First-principles data

Formula & Symmetry & System & Theory & Remark & Result \\
\hline
La$_4$N$_2$Se$_3$ & Pnnm, No. 58 & - & MACE-MPA-0+D3(BJ) (machine-learned potential) & doubtful: it relaxed to a cell whose proportions differ from the given one's by over 8% & compression modulus 48 GPa \\
ordered Hf$_{0.25}$Zr$_{0.75}$N & P$\bar{3}$m1, No. 164 & 8 GPa & revPBE & - & electronic density of states near the Fermi level (within about 0.4 eV) 0.252 states/eV per atom \\
AuSe3 & P4/mmm & - & r2SCAN+D3(BJ) & - & calculated bandgap energy 0.00 eV \\
AlGa$_2$NAs$_2$ & P3m1, No. 156 & - & PBE & - & elastic constant C$_{33}$ 177.9 GPa; elastic constant C$_{44}$ 37.42 GPa \\
Si$_4$CGe$_3$ & Amm2, No. 38 & uniaxial strain ∥ [010]: +1.6% & PET-OMat-S (machine-learned potential) & - & cell volume per atom 18.7 Å^3/atom \\
TiAl$_2$BaO$_6$ & R32, No. 155 & - & optB86b-vdW & - & calculated smallest direct gap 1.683 eV \\
SnPbCs$_2$F$_6$ & P4/mmm, No. 123 & - & LDA & - & m$_h$* (harmonic average over directions) 0.276 mₑ \\
CoFePt2 & P4/mmm & - & PET-OMat-S (machine-learned potential) & not the ground state & cell volume per atom 13.1 Å^3/atom \\
ScGa$_2$BN$_4$ & Cm, No. 8 & - & HSEsol & - & calculated smallest direct gap 3.287 eV \\
ZrNbRu2Si2 & Pm & -2% uniaxial strain along [100] & PET-MAD-S 1.6 (machine-learned potential) & - & strain energy 4.711 meV/atom; uniaxial stress (+ tensile, − compressive) -4.904 GPa \\
IrHfSi$_2$ & Pmn2$_1$, No. 31 & - & PBE & - & cell volume per atom 15.4 Å^3/atom \\
ordered Hf$_{0.5}$Zr$_{0.5}$Mo$_2$N$_3$ & C2/m, No. 12 & - & PET-OMat-S (machine-learned potential) & - & cell volume per atom 10.9 Å^3/atom \\
ordered Ga$_{0.5}$Al$_{0.5}$P$_{0.5}$Sb$_{0.5}$ & Pmm2, No. 25 & - & PBEsol & - & wavenumber of the lowest-lying optical phonon at the Brillouin zone centre (negative if imaginary) 72.76 cm⁻¹ \\
MgCuAsBr & P4/mmm & - & PBEsol+D3(BJ) & - & electronic density of states near the Fermi level (within about 0.2 eV) 0.601 states/eV per atom; mean Fermi velocity ⟨v$_F$⟩ 4.460 10⁵ m/s \\
NbRhBa$_3$O$_7$ & I4mm, No. 107 & -1.2% biaxial strain parallel to (100) & PBEsol & - & cell parameter along the c axis 21.06 Å; mass density 6.897 g cm⁻³; mean nearest-neighbour (NN) spacing 2.151 Å; minimum first-shell coordination distance d$_{min}$ of O 1.918 Å; first-shell O bond distance (max.) 2.055 Å; relative change in the (100) interplanar spacing 0.846 % \\
ScIn$_2$SbSe$_2$Te$_4$ & - & nanosheet & HSE06 & doubtful & conduction band minimum below the vacuum level 5.12 eV \\